DFT results

Within r2SCAN, Mg$_3$Cu$_8$Zn (R3m, #160) is found to have a calculated bandgap energy of 0.0 eV.
Within HSE06, LaSc(BO$_3$)$_2$ (R$\bar{3}$, #148) is found to have a calculated bandgap energy of 6.7 eV.
Within HSE06, C$_5$H$_5$N$_9$ (P$\bar{1}$, #2) is found to have a calculated bandgap energy of 3.8 eV.
Within r²SCAN+U+rVV10, CsAgCo$_2$Br$_6$ (C2/c, #15) is found to have a calculated bandgap energy of 2.2 eV.
Within HSE06, RbLaO2 (R-3m) is found to have a calculated bandgap energy of 4.9 eV.
Within HSE06, LaO (I$\bar{4}$3m, #217) is found to have a calculated bandgap energy of 0.0 eV. As measured, LaO (NaCl type, Fm-3m) has a band gap of 0 eV (metallic, no gap).
Within HSE06, Na$_2$MgThS$_4$ (P2/m, #10) is found to have a calculated bandgap energy of 3.1 eV.
Co$_2$InGa (P4/mmm, #123) was studied in r2SCAN, where its calculated bandgap energy equals 0.0 eV.
Within HSE06, CaNiMnO(PO4)2 (Pnma) is found to have a calculated bandgap energy of 2.1 eV.
C$_7$H$_6$ClN$_3$ (P2$_1$/c, #14) was studied in HSE06, where its calculated bandgap energy equals 3.8 eV.
Within HSE06, Ca3Cu2Si4O14 (C2/c) is found to have a calculated bandgap energy of 2.3 eV.
RhAsS (Pca21) was studied in HSE06, where its calculated bandgap energy equals 1.9 eV. In the lab, RhAsS (phase not stated) shows a band gap of 1.2 eV.
Zr$_4$Co$_4$Si$_7$ (I4/mmm, #139) was studied in HSE06, where its calculated bandgap energy equals 0.0 eV.
Tl$_3$Dy$_2$AcTe$_6$ (C2/m, #12) was studied in r²SCAN+rVV10 (remark: 4f levels left out), where its calculated bandgap energy equals 1.0 eV.
CsAcCoO4 (P21/m) was studied in HSE06, where its calculated bandgap energy equals 3.2 eV.
Within r2SCAN, NbCuIn$_2$ (P4/mmm, #123) is found to have a calculated bandgap energy of 0.0 eV.
KO$_3$ (I4/mcm, #140) was studied in HSE06, where its calculated bandgap energy equals 3.4 eV.
AgTeF6 (P-31c) was studied in r2SCAN, where its calculated bandgap energy equals 0.0 eV.
Within r2SCAN, Lu$_2$O$_2$(SO$_4$) (C2/c, #15) is found to have a calculated bandgap energy of 6.0 eV.
rhombohedral CsK2UF6 (R3, #146) was studied in HSE06, where its calculated bandgap energy equals 1.6 eV.
Within HSE06, UOI (C2/m) is found to have a calculated bandgap energy of 2.0 eV.
BaSc$_2$Bi$_2$O (P4/mmm, #123) was studied in HSE06, where its calculated bandgap energy equals 0.0 eV.
Within r2SCAN, DyBi$_2$O$_4$I (P4/mmm, #123) (remark: 4f levels left out) is found to have a calculated bandgap energy of 1.8 eV.
Within r2SCAN, Sr4Pt2Ag (Cm) is found to have a calculated bandgap energy of 0.0 eV.